Computed values

Task: estimate the r2SCAN result for Mg5Pd (space group P4/mmm).
Answer: formation enthalpy -0.2 eV atom⁻¹

Task: estimate the r2SCAN result for tetragonal BaAc₂CdO₅ (space group I4/mcm).
Answer: mean atomic volume 18 Å^3/atom

Task: estimate the r2SCAN result for rhombohedral AgCuGa₂O₄ (space group R-3m).
Answer: theoretical density 6.81 g/cc, formation energy with respect to competing phases 31 meV atom⁻¹ and cohesive energy of the solid 4.44 eV atom⁻¹

Task: estimate the HSE06 result for orthorhombic NaSrP (space group Pnma).
Answer: calculated Eg 2.1 eV

Q: What does r2SCAN with independent particles and r2SCAN's gap, where absorption reaches 1 per μm give for orthorhombic KNaPdTe₂ (space group Cmc2₁) (gap: own, wavelength: 2000, thickness: 500) (remark: by direct transitions alone, 0.44 eV above the indirect gap)?
A: The threshold energy hν for an absorption coefficient of 1 per micron is 1.36 eV.

Task: estimate the r2SCAN result for KInO2 (space group I-42d).
Answer: mean atomic volume 18 Å^3/atom

Q: What does r2SCAN give for tetragonal Li₂CaF₄ (space group I4/mmm)?
A: The mean atomic volume is 11 Å^3/atom.

Q: What does linear response in PBEsol give for Ni2PtSi (space group I4/mcm)?
A: The λep is 0.08.

Q: What does r2SCAN give for triclinic KOs₂O₆ (space group P-1)?
A: The formation enthalpy is -1.3 eV atom⁻¹.

Task: estimate the r2SCAN result for trigonal La₄O₄SeS (space group P-3m1) (temperature: 300).
Answer: off-diagonal share of the lattice thermal conductivity at room temperature from r2SCAN Boltzmann transport 2 % and 4-phonon to total scattering rate ratio for heat-carrying modes (phonon BTE, r2SCAN, 300 K) 4 %

Q: What does r2SCAN give for Hf2Re3N2 (space group I4/mmm)?
A: The theoretical density is 17.21 g/cc, the cohesive energy of the solid is 7.47 eV atom⁻¹ and the density of states at the Fermi energy is 0.262 per eV per atom.

Q: What does HSE06 give for orthorhombic LiMg₂TcN₄ (space group Cmc2₁)?
A: The calculated smallest direct gap is 3.33 eV.